Calculated properties

[r2SCAN] VMo₄ (0001) [R-3m], 17.9 Å film: average nearest-neighbor distance = 2.617 Å, slab thickness d between the centres of the outermost atoms = 16.68 Å, smallest interatomic separation = 2.444 Å
[r2SCAN] Hf₃Zr₂CN₄ (110) [I4/mmm], 9.1 Å film (remark: doubtful: it includes the strain energy of another functional's geometry): surface energy per unit area = 1.64 J/m^2
[SevenNet-0 (machine-learned potential)] RbTl₂InBr₄ [P2/m], point defect Pb(Tl) (site 1 of 2), 1 in 8: substitution energy E_sub = 0.20 eV
[r2SCAN] Ba₂Au₃Si [Pmm2], neutral point defect Vac(Si), 24-atom cell: mean outward relaxation of the nearest neighbours around the defect = 0.270 Å, maximum host-atom displacement Δr_max = 0.315 Å
[PET-OMat-S (machine-learned potential)] LaAu₂Ge₂ [I4/mmm], neutral point defect Vac(Au), 25-atom cell, from the pure elements: formation energy E_f = 0.60 eV
[MACE-MPA-0 (machine-learned potential)] Ba₄BiI₅ [Immm]: shear modulus (VRH average) = 6.88 GPa, Hill Young's modulus EH = 18.00 GPa, polycrystalline Poisson's ratio ν (Hill average) = 0.307, speed of sound (longitudinal, polycrystalline) = 2.325 km s⁻¹, transverse wave speed cT in a polycrystalline solid = 1.226 km s⁻¹, Debye temperature from elastic constants = 110.4 K
[r2SCAN+SOC] LaScNi₂Sn₂ (10-10) [P-3m1], 3.8 Å film (remark: doubtful: it includes the strain energy of another functional's geometry): surface energy per unit area = 1.55 J/m^2
[HSE06] Nb₂IrCo₃ (10-10) [P6₃/mmc], 8.2 Å film (remark: doubtful: it includes the strain energy of another functional's geometry): surface energy per unit area = 2.71 J/m^2
[r2SCAN+rVV10] PdSn (10-10) [P6₃/mmc], 3.5 Å film: electronic density of states near the Fermi level (within about 0.2 eV) = 0.566 states/eV per atom
[PBEsol] Zr2WGe2 [P4/mbm]: formation energy = -0.67 eV atom⁻¹
[MS-PBEl] BaRh₂In [R-3m]: calculated band gap = 0.00 eV
[r2SCAN+SOC] Ti₂O₃ [Immm], point defect Zr(Ti), 12.5% Zr: electronic density of states near the Fermi level (within about 0.4 eV) = 0.478 states/eV per atom
[HSE06] φ-AgIn₂ [I4/mcm], point defect Y(Ag), 25% Y: electronic density of states near the Fermi level (within about 0.4 eV) = 0.358 states/eV per atom
[PBEsol] HfZrCTe [P-3m1]: wavenumber of the lowest-lying optical phonon at the Brillouin zone centre (negative if imaginary) = 80.27 cm^-1
[PBEsol] La4Co3PdGe4N4 [I-42m]: electronic density of states near the Fermi level (within about 0.4 eV) = 0.446 states/eV per atom, mixing energy relative to LaPdGeN and LaCoGeN in the P4/nmm structure = 0.675 meV/atom
[PBEsol] AgBS2 [C2/c], (001) surface, 9.2 Å film: calculated lowest direct bandgap = 1.738 eV
[r2SCAN] YAg₆Al₄ [P-6m2], neutral point defect Agᵢ, 33-atom cell: maximum host-atom displacement Δr_max = 1.287 Å
[HSE06] HfZrS₂Te₂, point defect Bi(Te) (next to 2 Hf and 1 Zr) in a sheet, 12.5% Bi: calculated largest gap near EF = 0.343 eV, calculated energy separation between the highest filled and lowest empty states = 0.000 eV
[SevenNet-l3i5 (machine-learned potential)] IrRhCo₁₀Ni₂ [Pm]: shear modulus (VRH average) = 75.90 GPa, Hill Young's modulus EH = 201.9 GPa, highest phonon frequency at q = 0 for the cell used in the calculation = 314.9 cm^-1, mixing energy relative to RhCo₅Ni and IrCo₅Ni in the R3m structure = -6.076 meV/atom, polycrystalline Poisson's ratio ν (Hill average) = 0.330, speed of sound (longitudinal, polycrystalline) = 5.400 km s⁻¹
[r2SCAN] La5YAs6 [C2/m], (010) surface, 19.3 Å film: average nearest-neighbor distance = 2.994 Å, slab thickness d between the centres of the outermost atoms = 17.18 Å, smallest interatomic separation = 2.908 Å
[r2SCAN] In₄AlP₂Sb₃ [Cm] (remark: doubtful: the gap is so narrow that the bands may be inverted): hole conductivity effective mass (directional harmonic mean) = 0.287 mₑ
[PET-OMAD-S (machine-learned potential)] Ni8In2P [P4/mmm], S substituting for P, 1 in 4: substitution energy E_sub = 0.80 eV
[HSE06] CrNbCN [R3m]: calculated band gap = 0.00 eV
[r2SCAN] Ge₆SiC [R3m], neutral point defect Vac(Ge) (site 1 of 6), 32-atom cell: mean outward relaxation of the nearest neighbours around the defect = -0.600 Å, maximum host-atom displacement Δr_max = 2.165 Å
[PBEsol] Rh2Co3Ru [P-1]: speed of sound (longitudinal, polycrystalline) = 6.353 km s⁻¹, transverse wave speed cT in a polycrystalline solid = 3.569 km s⁻¹, Debye temperature from elastic constants = 515.8 K
[MACE-MPA-0 (machine-learned potential)] Li2SrSe2 [P-3m1]: wavenumber of the lowest-lying optical phonon at the Brillouin zone centre (negative if imaginary) = 96.19 cm^-1
[r2SCAN] UNCl [P4/nmm], point defect La(U), 1 in 8 (remark: doubtful: the cell isn't fully relaxed): electronic density of states near the Fermi level (within about 0.4 eV) = 0.621 states/eV per atom, spin polarisation of the electronic states near the Fermi level = 99.93 %, net μ_spin per cell = 13 Bohr magnetons, maximum local spin moment = 2.019 Bohr magnetons
[BEEF-vdW] Pd₈SnAs₂ (100) [P-1], 13.4 Å film: E_vac − EF = 4.97 eV
[r2SCAN] TiZrO [P3m1]: elastic stiffness c33 = 318.2 GPa, elastic stiffness c44 = 104.1 GPa, polycrystalline Poisson's ratio ν (Hill average) = 0.258, speed of sound (longitudinal, polycrystalline) = 7.213 km s⁻¹, transverse wave speed cT in a polycrystalline solid = 4.118 km s⁻¹, Debye temperature from elastic constants = 563.4 K
[optPBE-vdW] Sc₃SeS₂ [Immm], neutral point defect Vac(Se), 30-atom cell: electronic density of states near the Fermi level (within about 0.4 eV) = 0.606 states/eV per atom
[r2SCAN] K₂IrBr₆ (001) [C2/m], 5.9 Å film: E_vac − EF = 5.98 eV
[r2SCAN] Y8CSe3S4 [R-3m], La substituting for Y (next to 3 S and 3 Se), 1 in 16: electronic density of states near the Fermi level (within about 0.4 eV) = 0.340 states/eV per atom